{"compound": "amorphous Ga-Zn oxide (Ga:Zn = 1:1)", "system": "Ga atom (bonded to 5 O; to 4 O without the defect; 2.37 Å from the defect) at interstitial H (charge -1; as a hydroxyl; nearest metals Zn at 2.4 Å, Ga at 2.4 Å, Zn at 2.4 Å, Zn at 2.6 Å and Ga at 3.2 Å)", "method": "HSE06 on r2SCAN geometries", "remark": "such values missed their lab check; a learned potential made the glass; metals trap two of the electrons; includes a lasting rearrangement of the glass", "quadrupole interaction constant C_Q of the ⁷¹Ga nucleus [MHz]": -26.6}